Computed values

HSE06 run on AuAg2Sn [I-4m2], Pt substituting for Ag (site 1 of 2), 1 in 16 finished: substitution energy = -0.69 eV
PBEsol run on BaPt2In [P63/mmc], Sr substituting for Ba, 1 in 8 (remark: doubtful) finished: density of states within about 0.4 eV of the Fermi energy = 0.401 states/eV per atom
HSE06 run on ordered Hg₀.₆Zn₀.₄Te [Imm2] finished: calculated bandgap energy = 0.66 eV
OFR2 run on Pt₆CuIn [P4/mmm], neutral platinum antisite on the indium site, 32-atom cell, from the pure elements (remark: doubtful: it includes the strain energy of another functional's geometry) finished: E_form = 1.43 eV
r2SCAN+D4 run on Bi₄Se₃SCl₄ [Pm] finished: electron effective mass = 0.39 m₀
HSE06 run on Ca2Al2O5 [Ima2], Ag substituting for Al (4-fold site), 1 in 8 (remark: doubtful: it includes the strain energy of another functional's geometry) finished: substitution energy = 10.13 eV
r2SCAN run on Sc₅ZrN₆ [C2/m], (010)-oriented surface, 4.8 Å film finished: specific surface energy = 3.16 J m⁻²
LDA run on ordered SnS₀.₂Se₀.₈ [I4/mmm], (100)-oriented surface, 8.4 Å film finished: conduction band minimum below the vacuum level = 4.14 eV
r2SCAN run on LaPo [Fm3̄m] finished: density of states within about 0.4 eV of the Fermi energy = 0.761 states/eV per atom
r2SCAN run on CsCl-type PdCu finished: density of states within about 0.4 eV of the Fermi energy = 1.058 states/eV per atom
MVS run on MgSc₂Pd₃ [P4/mmm], (101)-oriented surface, 9.3 Å film finished: density of states within about 0.2 eV of the Fermi energy = 0.510 states/eV per atom
PBEsol run on NbBC [P6̄m2] finished: shear sound speed (polycrystalline) = 4.830 km s⁻¹, Debye temperature ΘD from the average sound velocity = 767.5 K